crystal & space group & system & functional & remark & ρph(300 K) in the ab plane [uOhm cm] & c-axis resistivity due to electron-phonon scattering at 300 K [uOhm cm] & electron-phonon coupling strength λ & electron mean free path at 300 K [nm] \\
\hline
Ni₂SnSb & P-6m2 & - & DFT-r2SCAN & - & 6.330 & 14.58 & 0.265 & 13.42 \\
TiTa₃ & P4/nmm & fixed TiV₃ cell & DFT-PBEsol & doubtful & 33.50 & 50.45 & 2.218 & 1.371 \\
Mg2LaCu2 & I4/mmm & on the lattice of Mg2LaPt2 & DFT-r2SCAN & - & 15.86 & 17.37 & 0.415 & 6.993 \\
TiAuAl & P-62m & fixed TiIrAl cell & DFT-PBEsol & - & 171.6 & 75.36 & 0.903 & 1.549 \\